First-principles data

Within PET-OMat-S (machine-learned potential), a neutral potassium-site vacancy (V_K) (10-fold site) in K₂P₃ (space group Fddd) (40-site supercell, μ_K at the K-rich limit) is found to have a defect formation energy of 1.4 eV. Within PBEsol+D3(BJ), a neutral arsenic-site vacancy (V_As) (next to 4 Al) in GaAl₃PAs₃ (space group Pmm2) (relative to the pure elements, supercell of 32 atoms) (remark: doubtful: it includes the strain energy of another functional's geometry) is found to have a defect formation energy of 4.2 eV. Within r²SCAN, a neutral gallium-site vacancy (V_Ga) (next to 1 Ga, 1 Ir and 7 Sc) in Sc₃IrGa₃ (space group C2/m) (relative to the pure elements, supercell of 42 atoms) is found to have a defect formation energy of 1.6 eV. Within HSE06, a neutral germanium-site vacancy (V_Ge) in Nb₄B₂SnGe (space group P-6m2) (relative to the pure elements, supercell of 32 atoms) (remark: doubtful: it includes the strain energy of another functional's geometry) is found to have a defect formation energy of 2.7 eV. Within MS-B86bl, a neutral Au-on-Sn antisite (next to 4 Au, 3 Sb and 3 Sn) in Au2InSn2Sb (space group R3m) (24-atom cell, from the pure elements) (remark: doubtful: it includes the strain energy of another functional's geometry) is found to have a defect formation energy of 0.1 eV. A neutral oxygen-site vacancy (V_O) in SrCu₃O₄ (space group Pm-3n) (relative to the pure elements, supercell of 32 atoms) was studied in r²SCAN, where its defect formation energy equals 2.0 eV. A neutral In vacancy in InGaP2 (space group R-3m) (32-atom cell, from the pure elements) was studied in LDA (remark: doubtful: it includes the strain energy of another functional's geometry), where its defect formation energy equals 2.4 eV. Within r²SCAN, a neutral aluminum-site vacancy (V_Al) (site 2 of 2) in Sc₅Al₃ (space group P4/mmm) (32-site supercell, μ_Sc at the Sc-rich limit) is found to have a defect formation energy of 1.4 eV. Within MACE-MPA-0 (machine-learned potential), a neutral platinum-site vacancy (V_Pt) (site 1 of 2) in Fe₂Pt₃ (space group Fdd2) (30-site supercell, μ_Pt at the Pt-rich limit) is found to have a defect formation energy of 1.4 eV. A neutral nickel antisite on the silver site (Ni_Ag) in Ni₂AgAl₃ (space group P3m1) (relative to the pure elements, supercell of 24 atoms) was studied in mBEEF (remark: doubtful: it includes the strain energy of another functional's geometry), where its defect formation energy equals -0.1 eV. A neutral arsenic antisite on the aluminum site (As_Al) in Ga₆AlBAs₈ (space group Pm) (relative to the pure elements, supercell of 64 atoms) was studied in r²SCAN (remark: doubtful), where its defect formation energy equals 3.0 eV. Neutral interstitial selenium (Seᵢ) in HgZnSe₂ (space group Pmn2₁) (relative to the pure elements, supercell of 32 atoms) was studied in optB88-vdW (remark: doubtful: it includes the strain energy of another functional's geometry), where its defect formation energy equals 1.8 eV. A neutral tantalum-site vacancy (V_Ta) (site 1 of 2) in a sheet of Ta₂W₂MoS₁₀ (relative to the pure elements, supercell of 30 atoms) was studied in PBEsol, where its defect formation energy equals 6.5 eV. Within LDA+SOC, a neutral zinc-site vacancy (V_Zn) in BaCaZn₂Ga₂ (space group P-3m1) (relative to the pure elements, supercell of 24 atoms) (remark: doubtful) is found to have a defect formation energy of 1.2 eV. Neutral oxygen in an interstitial position (Oᵢ) in Rb₃PoH (space group R-3m) (relative to the pure elements, supercell of 35 atoms) was studied in PBEsol, where its defect formation energy equals -0.4 eV. Within r²SCAN, neutral copper in an interstitial position (Cuᵢ) in RaGa₂SiSe₆ (space group P1) (relative to the pure elements, supercell of 30 atoms) is found to have a defect formation energy of 2.2 eV. Within LDA, neutral interstitial silver (Agᵢ) in AgNCO (space group Cmcm) (relative to the pure elements, supercell of 32 atoms) (remark: doubtful: it includes the strain energy of another functional's geometry) is found to have a defect formation energy of 1.4 eV. A neutral platinum-site vacancy (V_Pt) (site 3 of 3) in Co₃Pt₅ (space group Cmmm) (32-site supercell, μ_Co at the Co-rich limit) was studied in MACE-MPA-0 (machine-learned potential), where its defect formation energy equals 1.6 eV. Within LDA, a neutral Ga vacancy in MgGa2 (space group Fd-3m) (48-atom cell, Ga-rich) (remark: doubtful: it includes the strain energy of another functional's geometry) is found to have a defect formation energy of 0.0 eV. A neutral oxygen-site vacancy (V_O) (site 3 of 3) in Ba₂LaRuO₆ (space group P-1) (relative to the pure elements, supercell of 30 atoms) was studied in r²SCAN (remark: not the ground state), where its defect formation energy equals 4.5 eV. Within LDA, a neutral tin-site vacancy (V_Sn) (next to 6 Se) in Ti₂Sn₂SSe₇ (space group P1) (relative to the pure elements, supercell of 36 atoms) (remark: doubtful: it includes the strain energy of another functional's geometry) is found to have a defect formation energy of 2.1 eV. Within PBEsol, a neutral indium-site vacancy (V_In) (site 3 of 4) in In₆N₅As (space group Cm) (relative to the pure elements, supercell of 36 atoms) (remark: doubtful: a label or description may not fit the structure that was computed) is found to have a defect formation energy of 1.6 eV. A neutral Te interstitial in BaTe (space group Pm-3m) (32-atom cell, Ba-rich) was studied in PET-OMat-S (machine-learned potential), where its defect formation energy equals 3.9 eV. A neutral indium antisite on the copper site (In_Cu) in Cu₃In₇ (space group Im-3m) (40-site supercell, μ_Cu at the Cu-rich limit) was studied in HSE06 (remark: doubtful: it includes the strain energy of another functional's geometry), where its defect formation energy equals 1.2 eV. Within PBEsol, a neutral copper-site vacancy (V_Cu) (site 2 of 3) in Ca₂YCu₉ (space group C2/m) (relative to the pure elements, supercell of 36 atoms) is found to have a defect formation energy of 1.1 eV. A neutral antimony-site vacancy (V_Sb) (3-fold site) in a sheet of ScBiSb₂Se₆ (relative to the pure elements, supercell of 20 atoms) was studied in r²SCAN, where its defect formation energy equals 2.5 eV. Within optPBE-vdW, a neutral oxygen-site vacancy (V_O) in Ru₂BiO₆ (space group P-31m) (relative to the pure elements, supercell of 27 atoms) (remark: doubtful: it includes the strain energy of another functional's geometry) is found to have a defect formation energy of 2.9 eV. Within r²SCAN, a neutral Ta vacancy in TaMnPt2 (space group P4/mmm) (32-atom cell, from the pure elements) is found to have a defect formation energy of 1.0 eV. Within LDA, a neutral aluminum antisite on the indium site (Al_In) in In₃GaAl₂N₆ (space group R3) (relative to the pure elements, supercell of 24 atoms) (remark: doubtful: it includes the strain energy of another functional's geometry) is found to have a defect formation energy of -3.2 eV. Within r²SCAN, a neutral Ga-on-In antisite (next to 4 As) in In3GaAs3Sb (space group Amm2) (32-atom cell, from the pure elements) is found to have a defect formation energy of 0.1 eV. A neutral yttrium-site vacancy (V_Y) in YMnGe (space group Pnma) (relative to the pure elements, supercell of 24 atoms) was studied in r²SCAN+rVV10 (remark: doubtful: it includes the strain energy of another functional's geometry), where its defect formation energy equals 3.3 eV. A neutral tin-site vacancy (V_Sn) in a sheet of SnPtS₂Se₂ (relative to the pure elements, supercell of 36 atoms) was studied in PBEsol, where its defect formation energy equals 3.0 eV.